Computed values

Compound & Symmetry & Functional & Remark & Excess enthalpy over a mechanical mixture of I41/a LaBiO4 and I41/a LaSbO4 [meV/atom] \\
\hline
BiLa2SbO8 & No. 82 & HSE06 & doubtful: the cell and its end members may not have kept one structure & 2.554 \\